Computed values

Compound & System & Functional & Remark & Result \\
\hline
W(110) with a (2×1) overlayer of 0.5 ML O in threefold hollow sites & MoO2Cl2 adsorbed on a full inhibitor layer of (dimethylamino)trimethylsilane (bound by SiMe3(NMe2) → SiC3H9* + C2H6N*; 1.2 per nm²), 1.70 nm² periodic slab model & transition-state theory on optB88-vdW//r2SCAN+rVV10 & not checked against measurements; with estimated vibrations & Arrhenius activation energy of molecular desorption (400 °C) 1.77 eV; log10 of the rate constant of molecular desorption in s⁻¹ (250 °C) 1.2; log10 of the rate constant of molecular desorption in s⁻¹ (400 °C) 5.0; log10 of the rate constant of molecular desorption in s⁻¹ (550 °C) 7.4 \\
bare Cu(100) surface & tetrakis(dimethylamido)hafnium adsorbed on a full inhibitor layer of butanethiol (bound by BuSH → C4H9S* + ½ H2; 5.9 per nm²), less one molecule per cell,, A = 1.01 nm², P = 10 Pa & transition-state theory on optB88-vdW//r2SCAN+rVV10 & not checked against measurements; the reference layer relaxed to a lower form; with estimated vibrations & log10 of the equilibrium fractional coverage by the intact molecule, ignoring reactions (250 °C) -7.0 \\
TiN(111) capped by 1 ML O in the next-layer N positions, with one in three O bearing H & reaction O-H* + Ru(tmm)(CO)3 → O-Ru(CO)3(tmm·H)* (Ru(tmm)(CO)3 = tricarbonyl(trimethylenemethane)ruthenium) at a full inhibitor layer of 3-hexyne (bound by hexyne + H* → C6H11*; 3.1 per nm²), A = 1.62 nm², P = 10 Pa & transition-state theory on r2SCAN+rVV10 & not checked against measurements; a structure isn't fully relaxed; from a constrained structure, not a true saddle; other bonds change too; with estimated vibrations & Arrhenius activation energy of the reaction from the adsorbed state (250 °C) 3.22 eV; log10 of the prefactor of the reaction from the adsorbed state in s⁻¹ (250 °C) 13.3; log10 of the rate constant of the reaction from the adsorbed state in s⁻¹ (250 °C) -17.8; log10 of the reaction probability per collision (250 °C) -32.2 \\
α-cristobalite SiO2(101) with 4.9 NH2 per nm² & reaction N-H* + HfCp(NMe2)3 → N-Hf(NMe2)3* + CpH (HfCp(NMe2)3 = (cyclopentadienyl)tris(dimethylamido)hafnium), 1.63 nm² cell & rev-vdW-DF2//r2SCAN+rVV10 & not checked against measurements; the slab has a lower form; the surface is metastable, as it has a lower form & reaction energy (from the separated reactants to the adsorbed products) -0.21 eV; reaction energy (from the separated reactants to the separated products) 0.16 eV; desorption energy of the gaseous product 0.37 eV \\
amorphous HfO$_{2}$ with 6.7 OH/nm² & reaction [C8H17O3P]H* + HfCp(NMe2)3 → [C8H17O3P]Hf(C5H5)(NMe2)2* + HNMe2 (HfCp(NMe2)3 = (cyclopentadienyl)tris(dimethylamido)hafnium) at a full inhibitor layer of octylphosphonic acid (bound by OctPO3H2 + OH* → PC8H17O3* + H* + H2O; 5.0 per nm²), 1.19 nm² periodic slab model & HSE06-D3(BJ)//r2SCAN+rVV10 & not checked against measurements; from a constrained structure, not a true saddle; one patch of a glass that a learned potential made; the reference layer relaxed to a lower form & transition-state energy (relative to the separated reactants) 7.40 eV; activation barrier (from the adsorbed state) 8.01 eV \\
bare Ru(0001) surface & reaction [C2H5S]* + Hf(NMe2)4 → NMe2* + [C2H5S]Hf(NMe2)3 (Hf(NMe2)4 = tetrakis(dimethylamido)hafnium) at a full inhibitor layer of diethyl disulfide (bound by Et2S2 → 2 C2H5S*; 2.5 per nm²), less one molecule per cell,, A = 1.57 nm², P = 10 Pa & transition-state theory on rev-vdW-DF2//r2SCAN+rVV10 & not checked against measurements; an unconfirmed saddle; with estimated vibrations & log10 of the rate constant of the reaction from the adsorbed state in s⁻¹ (250 °C) 4.1 \\
bare Co(0001) & reaction [C2H5O]* + HfCl4 → Cl* + [C2H5O]HfCl3 at a full inhibitor layer of ethanol (bound by EtOH → C2H5O* + ½ H2; 5.4 per nm²), 1.47 nm² cell, gas at 10 Pa & transition-state theory on r2SCAN+rVV10 & not checked against measurements; a lower path may exist; from a constrained structure, not a true saddle; the top may be a constrained point on the way into the layer; with estimated vibrations & log10 of the prefactor of the reaction from the adsorbed state in s⁻¹ (250 °C) 12.1; log10 of the rate constant of the reaction from the adsorbed state in s⁻¹ (250 °C) 4.1; log10 of the reaction probability per collision (250 °C) -9.8 \\
amorphous Si3N4 with 4.3 NH2 and 4.3 NH per nm², carrying the product of N-H* + MoO2(acac)2 → N-MoO2(acac)* + Hacac & H2 adsorbed, 2.33 nm² periodic slab model & r2SCAN+rVV10 & one patch of a glass that a learned potential made; the precursor's own reaction is doubtful; the reference surface relaxed to a lower form; the slab has a lower form & change in the cell's dipole moment on adsorption (positive if its positive end points outward) -0.02 e Å; zero-point correction to the adsorption energy 0.05 eV; harmonic entropy of adsorption (250 °C, 1 bar) -65 J/(mol K) \\
amorphous MoO$_{3}$ surface bearing 4.1 OH groups per square nanometer, a model of the native oxide on Mo metal & reaction O-H* + Ru(EtCp)2 → O-Ru(EtCp)* + EtCpH (Ru(EtCp)2 = bis(ethylcyclopentadienyl)ruthenium) at a full inhibitor layer of bis(dimethylamino)dimethylsilane (bound by SiMe2(NMe2)2 + H* → SiC4H12N* + C2H7N; 2.0 per nm²), 1.46 nm² periodic slab model & r2SCAN+rVV10 & not checked against measurements; a structure isn't fully relaxed; one patch of a glass that a learned potential made & reaction energy (from the separated reactants to the separated products) 0.95 eV \\